Calculated properties

Compound & System & Functional & Result \\
\hline
PbAt2 & sheet, two layers, parallel, At over Pb & LDA (VWN) & calculated lowest direct band-gap energy E$_{dir}$ 1.814 eV \\
BSe & sheet, two layers, turned 180°, Se over a hollow & r2SCAN+D3(BJ) & calculated lowest direct band-gap energy E$_{dir}$ 3.260 eV \\
ordered Ga$_{0.5}$Al$_{0.5}$Se$_{0.5}$S$_{0.5}$ & 2D form, double layer, interlayer rotation 180°, Se at the S top site & HSE06+D3 & calculated lowest direct band-gap energy E$_{dir}$ 2.941 eV; bilayer E$_{bind}$ per unit area 0.137 J/m² \\
SiS$_2$ (silicon disulfide) & 2D form, bilayer, 0° twist, S over deeper-lying S & HSE12s & calculated lowest direct band-gap energy E$_{dir}$ 2.927 eV \\